the reaction Ru(PhEt)(chd)* → Ru(cyclo[C(CH2CH2)CHCHCHCHCH])(chd)* + H* on Ru(10-15) precovered with 1.2 PhEt per nm² (1.69 nm² cell, PhEt: ethylbenzene, chd: 1,3-cyclohexadiene) was studied in harmonic transition-state theory on optB88-vdW//rev-vdW-DF2 (remark: the same calculation in rev-vdW-DF2 missed its lab check on clean surfaces' barriers; an adsorbate's ring lies on the surface, and has nearly left its metal; may be too fast, as any rise to the separated fragments isn't counted), where its log10 k_f(200 °C) in s⁻¹ equals 1.5, its log10 k_f(300 °C) in s⁻¹ equals 3.4 and its log10 k_f(400 °C) in s⁻¹ equals 4.7.